## Ca₂Zr₃O₈ in C2/m, Ca-site La, growth conditions most conducive to defect formation
r²SCAN with HSE06 band edges results
remark: further charges may be stable
formation energy (EF = Eg/2): -1.87 eV

## stannite Cu2ZnSiTe4 in I-42m, Cu on Zn's site, in the growth that favours it most
r²SCAN+rVV10 with HSE06 band edges results
formation energy (EF = Eg/2): -0.18 eV